Computed values

When a (11-22) slab of hexagonal B2Ti is calculated with DFT (r2SCAN), the work function is 4.3 eV. In the lab, B2Ti (P6/mmm) shows a work function of 4.08 eV (extrapolated to 0 K from linear high-temperature dependence).